{"formula": "a-InGaZnO (In:Ga:Zn = 1:3:6)", "case": "O atom (bonded to 1 Ga and 3 Zn at 1.83 to 2.41 Å), defect-free, melt-quenched sample 6", "xc": "HSE06 on r2SCAN geometries", "remark": "such values missed their lab check; a learned potential made the glass", "quadrupole coupling C_Q of ¹⁷O [MHz]": 2.98}
{"formula": "a shorted capacitor of polar (Pca21) Hf0.5Zr0.5O2 (001) between Ag(110) electrodes", "case": "8 cation planes thick, ordered alloy, fcc Ag strained to fit the film, abrupt single-domain model, polarization counted from cubic fluorite, planes counted from the interface that the polarization points away from", "xc": "r2SCAN+rVV10", "remark": "not checked against measurements; the electrode is strained by up to 6.8%; an electrode reconstructed", "density of states at the Fermi level in cation plane 7 [per eV per cation]": 0.0013, "density of states at the Fermi level in cation plane 8 [per eV per cation]": 0.026}
{"formula": "wurtzite AlN", "sg": "P63mc", "case": "defect pair of O at the N position and H in an interstitial position, net magnetization 0 μB (q = +2), 1 μB (q = +1), metastable geometry for q = +2", "xc": "DFT (r2SCAN)", "remark": "one charge is never the lowest (negative U); the pair isn't bound at some charges; this method missed its lab check", "transition level above valence band (+2/+1) [eV]": 2.63, "transition level below conduction band (+2/+1) [eV]": 2.27}
{"formula": "bare Cu(110)", "case": "Cl atom (in Cl4Mo; bonded to Mo, and to 2 Cu of the surface; one of 2 alike) of the adsorbed product of the step MoCl5 → MoCl4* + Cl*, coverage 0.93 per nm²", "xc": "r2SCAN on r2SCAN+rVV10 geometries", "remark": "the product may have lower forms", "Bader charge of Cl (ground state) [e]": -0.55, "Bader charge of Cl (with the core hole, counting its charge) [e]": -0.03, "adsorbate's gain of Bader electrons with the core hole (which overstates the charge transfer)": 0.66}
{"formula": "Q³ α-cristobalite SiO2(101) surface (4.9 SiOH nm⁻²)", "case": "band of the O-H stretch of OH bonded to Hf (the highest in wavenumber of 3 such; one mode per cell) at the reacting site before the step Hf-O-H* + ZnEt2 → Hf-O-ZnEt* + C2H6 (earlier: HfCl4 binds at O-H and loses Cl as HCl, then H2O replaces the grafted group's Cl with OH, releasing HCl (three times)), supercell cross-section 1.6 nm²", "xc": "DFT (PBEsol)", "remark": "not checked against measurements", "infrared intensity (per cell, field normal to the surface) [km/mol]": 110}
{"formula": "breaking of the silicon-silicon bond in Si(SiH3)(OH)2-SiH3 (a molecular model of silicon) by the HF2⁻ ion in water", "case": "1 M etchant, no further explicit water, associative path", "xc": "ωB97M-V/C-PCM//B3LYP-D4", "remark": "this method missed its lab check; the change with temperature is unreliable; with so few waters the barrier may be far off", "log10 of the Eyring rate per bond in s⁻¹ (80 °C, 1 mol/L of etchant)": 7.9}
{"formula": "Si-Cl bond cleavage in Si(SiH3)3-Cl (cluster model of halogen-etched Si) by aqueous OH⁻", "case": "1 M etchant, no further explicit water, direct path not via an adduct", "xc": "ωB97M-V/C-PCM//B3LYP-D4", "remark": "this method missed its lab check; the change with temperature is unreliable; rough, as its top isn't a saddle; with so few waters the barrier may be far off", "log10 of the Eyring rate per bond in s⁻¹ (80 °C, 1 mol/L of etchant)": 9.1}
{"formula": "Al3Ru2", "sg": "I4/mmm", "case": "antisite disorder, Bragg–Williams S = 0.90 (1 perfect order, 0 complete disorder), ferromagnetic initial moments, no thermal vibrations, orientationally averaged, spin-up and spin-down channels conducting in parallel", "xc": "PBEsol + Kubo-Greenwood", "remark": "not checked against measurements; spin mixing could raise it; relaxed without spin", "residual resistivity [μΩ cm]": 205}
{"formula": "TiC", "sg": "Fm-3m", "case": "Sb on C's site", "xc": "DFT (r2SCAN)", "Bader charge of Sb [e]": -0.56, "magnetic moment of Sb [μB]": 0, "relaxation volume [Å³]": 20.2, "shortest Sb-Ti distance [Å]": 2.43, "shortest Sb-C distance [Å]": 3.09}
{"formula": "hexagonal La2O3", "case": "Fe at the La position, charge +2, spin 7/2, about Cs symmetry, nucleus: O with 5 La at 2.64 to 2.78 Å and 3 O at 2.66 to 3.02 Å, 3.28 Å from the atom with the most spin, mean of 2 alike", "xc": "r2SCAN on HSE06 geometries", "quadrupole coupling eQVzz/h of ¹⁷O [MHz]": -13.1, "net spin on the atom (in its Voronoi cell) [electrons]": 0.749}
{"formula": "metathesis reaction TaI5 + GeH4 → TaHI4 + GeH3I in the gas phase", "xc": "PW6B95-D3(BJ)//ωB97X-D3(BJ)", "remark": "not checked against measurements", "activation enthalpy at 298 K (from separated reactants, singlet path) [kJ/mol]": 62.3}
{"formula": "bixbyite In2O3", "sg": "Ia-3", "case": "N on O's site next to Sn on In's site, charge +1, C1 symmetry", "xc": "RPBE at r2SCAN's lattice", "bond length N-Sn (at the defect) [Å]": 2.117}
{"formula": "Si(100)-(2×1), with one H on each dimer atom", "case": "reaction Si-H* + Ti(OMe)4 → Si-Ti(OMe)3* + MeOH (ligand exchange on a hydrogen-ended surface), 1.18 nm² cell", "xc": "r2SCAN+rVV10", "remark": "its k-points omit Γ, so the gap may be too wide", "lowest unoccupied level of the slab (after the step, with any gaseous product gone, relative to vacuum) [eV]": -2.85}
{"formula": "h-BN", "sg": "P63/mmc", "case": "Al on B's site next to Si on B's site, at the measured lattice, charge 0, spin 1/2, about C1 symmetry, nucleus: N with 2 B at 1.42 to 1.44 Å and 1 Si at 1.70 Å, 1.7 Å from the atom with the most spin", "xc": "hybrid DFT (HSE06)", "net p spin on the atom (in its PAW sphere) [electrons]": 0.032}
{"formula": "CH2CHCCCHCHC* + O* -> CHCHCCCHCHC* + OH* on Ir (100)", "xc": "harmonic transition-state theory on rev-vdW-DF2", "remark": "this method missed its lab check on barriers", "log10 of the forward rate constant in s⁻¹ (200 °C, per site at unit coverages)": 2.5, "log10 of the forward rate constant in s⁻¹ (300 °C, per site at unit coverages)": 4.3, "log10 of the forward rate constant in s⁻¹ (400 °C, per site at unit coverages)": 5.6, "log10 of the backward rate constant in s⁻¹ (300 °C, per site at unit coverages)": 1.5}
{"formula": "α-Al2O3", "sg": "R-3c", "case": "defect pair of C at the Al position and Mg at the Al position, charge +2, spin 1, about C1 symmetry, nucleus: O with 4 Al at 1.88 to 2.05 Å, 4.47 Å from the atom with the most spin", "xc": "hybrid DFT (HSE06)", "net p spin on the atom (in its PAW sphere) [electrons]": 0.163}